First-principles data

tetragonal YIn2Sn in P4/mmm, no. 123
functional: r2SCAN
colour CIELAB (L*): 87
colour CIELAB (a*): -1
colour CIELAB (b*): 0.00
colour CIELAB (C*): 1

cubic Pr21Fe8C12Bi7 in Fm-3m, no. 225
functional: r2SCAN
electrons per atom (filled shells, Bi 6s): 1.6
band centre from the Fermi level (filled shells, Bi 6s): -10.88 eV
electrons per atom (filled shells, Bi 6p): 3.8
band centre from the Fermi level (filled shells, Bi 6p): -2.36 eV

cubic Cs3Cd4F12 in Im-3m, no. 229
functional: r2SCAN
interband ε2 (3 eV): 0.00
interband ε2 (5 eV): 0.01

hexagonal Ca3RhIn3Ge2 in P-62m, no. 189
functional: r2SCAN
unscreened plasma energy of free electrons: 3.53 eV
least unscreened plasma energy over polarisations: 3.44 eV
lowest plasmon: 12.77 eV
sunlight absorbed by an opaque piece: 48 %
daylight through a 10 nm film: 23 %
width of hyperbolic range: 0.00 eV

rhombohedral PdPtBi6 in R-3, no. 148
functional: r²SCAN+rVV10
quadrupole coupling size (Bi): 217 MHz
highest NQR line (Bi): 35.5 MHz

Zn2B2O5 in P-1
functional: r2SCAN
elastic constant (C45): -12.9 GPa
elastic constant (C46): 6.9 GPa
elastic constant (C56): -10.7 GPa

orthorhombic Sr4Au3Ge in Pmm2, no. 25
functional: r2SCAN
electrons per atom (filled shells, Au 5d): 9.8
band centre from the Fermi level (filled shells, Au 5d): -4.67 eV
electrons per atom (filled shells, Ge 4s): 1.8
band centre from the Fermi level (filled shells, Ge 4s): -7.81 eV
electrons per atom (filled shells, Ge 4p): 3.9
band centre from the Fermi level (filled shells, Ge 4p): -1.38 eV

orthorhombic CsSr2UO5 in Immm, no. 71
functional: r²SCAN+U
electrons per atom (filled shells, Cs 5p): 5.9
band centre from the valence band top (filled shells, Cs 5p): -8.61 eV
electrons per atom (filled shells, U 6d): 1.7
band centre from the valence band top (filled shells, U 6d): -3.82 eV
electrons per atom (filled shells, U 5f): 2.6
band centre from the valence band top (filled shells, U 5f): -1.56 eV

Rb3BaZn2F9 in P-3m1
functional: r2SCAN
electrons per atom (filled shells, F 2p): 5.8
band centre from the valence band top (filled shells, F 2p): -2.10 eV

monoclinic C6H16I2N2Pd in C2/c, no. 15
functional: r²SCAN+rVV10
hole mass (at 7° from [101]): 2.0 m_e
hole mass (along b): 5.8 m_e
hole mass (at 9° from [10−1]): 22 m_e

Hf3NiPd3As4 in Pm
functional: r2SCAN
formation energy: -0.8 eV per atom

triclinic C14H16CoN6O4S2 in P-1, no. 2
functional: r²SCAN+rVV10
bulk modulus: 15 GPa